Calculated properties

1. IrSbTe (P213), gap: HSE06, wavelength: 365, period: 100, width: 30, height: 150: r²SCAN with the gap of HSE06, with independent particles film refractive index at 365 nm 4.45, k_film(365 nm) 2.72
2. cubic Sc3Os4Sn (Im-3m), gap: HSE06, wavelength: 365, period: 100, width: 30, height: 150: r²SCAN, with independent particles film refractive index at 365 nm 3.98, k_film(365 nm) 2.35
3. cubic PaRu3B (Pm-3m), gap: HSE06, wavelength: 365, period: 100, width: 30, height: 150: r²SCAN, with independent particles film refractive index at 365 nm 4.10, k_film(365 nm) 3.36
4. half-Heusler HfCoBi, gap: own, wavelength: 365, period: 100, width: 30, height: 150: r²SCAN+rVV10, with independent particles film refractive index at 365 nm 3.75, k_film(365 nm) 3.16
5. orthorhombic RuGaAl (Fdd2), gap: own, wavelength: 365, period: 100, width: 30, height: 150: r²SCAN, with independent particles film refractive index at 365 nm 3.33, k_film(365 nm) 2.24
6. tetragonal W11ReAlSi23Bi4 (I4/mmm), gap: HSE06, wavelength: 365, period: 100, width: 30, height: 150: r²SCAN, with independent particles film refractive index at 365 nm 3.83, k_film(365 nm) 2.23
7. tetragonal Li8CuAg2AuSb4 (I-42m), gap: HSE06, wavelength: 365, period: 100, width: 30, height: 150: r²SCAN with the gap of HSE06, with independent particles film refractive index at 365 nm 3.98, k_film(365 nm) 2.31
8. Mn4Al3Si4 (I4/mmm), gap: HSE06, wavelength: 365, period: 100, width: 30, height: 150: r²SCAN, with independent particles film refractive index at 365 nm 3.92, k_film(365 nm) 2.32
9. hexagonal ScNb3O6 (P6322), gap: HSE06, wavelength: 365, period: 100, width: 30, height: 150: r²SCAN with the gap of HSE06, with independent particles film refractive index at 365 nm 3.61, k_film(365 nm) 1.29
10. trigonal LaAl2Si2 (P-3m1), gap: HSE06, wavelength: 365, period: 100, width: 30, height: 150: PBEsol, with independent particles film refractive index at 365 nm 3.14, k_film(365 nm) 3.23
11. half-Heusler ZrRhBi, gap: HSE06, wavelength: 365, period: 100, width: 30, height: 150: r²SCAN with the gap of HSE06, with independent particles film refractive index at 365 nm 3.66, k_film(365 nm) 3.28
12. trigonal La6Al14Sn20Sb19 (P-3m1), gap: HSE06, wavelength: 365, period: 100, width: 30, height: 150: r²SCAN, with independent particles film refractive index at 365 nm 3.85, k_film(365 nm) 2.48
13. monoclinic Ta2CoNi4 (C2/m), gap: HSE06, wavelength: 365, period: 100, width: 30, height: 150: PBEsol, with independent particles film refractive index at 365 nm 3.19, k_film(365 nm) 3.66
14. tetragonal Sr5Hf2Ta11Fe8Ru4Sb13S5 (P-4m2), gap: HSE06, wavelength: 365, period: 100, width: 30, height: 150: r²SCAN, with independent particles film refractive index at 365 nm 3.05, k_film(365 nm) 2.32
15. tetragonal CrMn4Cu2Al5Si6 (P4mm), gap: HSE06, wavelength: 365, period: 100, width: 27, height: 150: r²SCAN, with independent particles film refractive index at 365 nm 3.93, k_film(365 nm) 2.40
16. tetragonal LaCo2B2 (I4/mmm), gap: HSE06, wavelength: 365, period: 100, width: 30, height: 150: r²SCAN, with independent particles film refractive index at 365 nm 2.75, k_film(365 nm) 2.17
17. trigonal CuGe3Si (P-3m1), gap: HSE06, wavelength: 365, period: 100, width: 30, height: 150: r²SCAN, with independent particles film refractive index at 365 nm 4.25, k_film(365 nm) 2.48
18. MgTaVCoIr2Sb3 (Cm), gap: G0W0, wavelength: 365, period: 100, width: 30, height: 150: r²SCAN with the gap of G0W0 from r²SCAN, with independent particles film refractive index at 365 nm 3.50, k_film(365 nm) 2.51
19. rhombohedral ScInSnSe4 (R3m), gap: HSE06, wavelength: 365, period: 100, width: 30, height: 150: r²SCAN with the gap of HSE06, with independent particles film refractive index at 365 nm 3.80, k_film(365 nm) 2.10
20. rhombohedral La2RuOs3 (R-3m), gap: HSE06, wavelength: 365, period: 100, width: 30, height: 150: r²SCAN, with independent particles film refractive index at 365 nm 2.56, k_film(365 nm) 3.08
21. orthorhombic WRe3Co (Amm2), gap: HSE06, wavelength: 365, period: 100, width: 30, height: 150: r²SCAN, with independent particles film refractive index at 365 nm 3.34, k_film(365 nm) 3.44
22. monoclinic Y3HfInAlSi4 (Pm), gap: HSE06, wavelength: 365, period: 100, width: 30, height: 150: r²SCAN, with independent particles film refractive index at 365 nm 2.86, k_film(365 nm) 3.11
23. monoclinic Ca12Al8Sb15As (Pm), gap: own, wavelength: 365, period: 100, width: 30, height: 150: r²SCAN with the gap of VASP's r²SCAN, with independent particles film refractive index at 365 nm 3.71, k_film(365 nm) 2.67
24. cubic Mg3BiN (Pm-3m), gap: own, wavelength: 365, period: 100, width: 30, height: 150: r²SCAN, with independent particles film refractive index at 365 nm 4.08, k_film(365 nm) 2.36